ωB97X-D3(BJ) run on gaseous CrOBr, name: bromooxochromium finished: distance between Cr and O = 1.571 Å, distance between Cr and Br = 2.313 Å, angle Br-Cr-O = 138 °
PBE0-D3(BJ) run on gaseous CrO2Et2 finished: coordination bond length Cr-O, central atom to ligand = 1.551 Å, coordination bond length Cr-C, central atom to ligand = 1.961 Å, central Cr atomic charge from intrinsic atomic orbitals = 1.36 e, Bader charge of the central Cr atom = 1.87 e